DFT results

compound, symmetry, case, functional, remark, result
tetragonal BaCrS2, P4/nmm, uudd state, r2SCAN meta-GGA, -, maximum site-projected spin moment 3.222 μ_B; energy relative to the ferromagnetically initialized state 72.32 meV per Cr atom
monoclinic Cl4I2NiV, C2/m, -, HSE06 hybrid DFT, -, maximum site-projected spin moment 1.780 μ_B
Fe2TeS6, P42/mnm, at 10 GPa, HSEsol, -, maximum site-projected spin moment 1.304 μ_B
rhombohedral MnO3Zr, R3c, "(0001) biaxial strain, ε = +1.5%", DFT-LDA, -, maximum site-projected spin moment 4.199 μ_B
tetragonal MgMnSe2, P-4m2, at p = 6 GPa, DFT-LDA, -, maximum site-projected spin moment 4.317 μ_B
monoclinic Gd2O7Zr2, C2/m, -, HSE06 hybrid DFT, -, maximum site-projected spin moment 6.843 μ_B
rhombohedral F6FeIn, R-3m, -, HISS, not the ground state, maximum site-projected spin moment 4.290 μ_B
FeGe2F6, P-1, -3% biaxial strain in the (001) plane, SCAN+rVV10, -, maximum site-projected spin moment 3.711 μ_B
tetragonal AgErTe2, P-42_1m, at p = 4 GPa, PBEsol+U, -, maximum site-projected spin moment 2.959 μ_B
triclinic Ag2AlCl6FeI2, P1, ferromagnetic (010) sheets with alternating magnetization, DFT-LDA, -, maximum site-projected spin moment 3.686 μ_B
rhombohedral CrRbSe2, R-3m, -, OFR2, -, maximum site-projected spin moment 3.068 μ_B
monoclinic As2CsO7V, C2, "+4.5% biaxial strain parallel to (010), zero out-of-plane strain", vdW-DF-cx, -, maximum site-projected spin moment 1.822 μ_B
HMnOBr, Cmc21, -, HSE06 hybrid DFT, -, maximum site-projected spin moment 4.587 μ_B
Mg2MnIBr5, Cm, spins ferromagnetic, PBEsol+SOC, -, maximum site-projected spin moment 4.388 μ_B; maximum absolute local orbital moment 0.013 μ_B
tetragonal Cs3FeO4, I4/mmm, -, PBEsol+SOC, -, maximum site-projected spin moment 2.887 μ_B; maximum absolute local orbital moment 0.003 μ_B
tetragonal Cl2CrF4La, I4/mmm, "(001) biaxial strain, ε = +1%", HSE12s, -, maximum site-projected spin moment 2.901 μ_B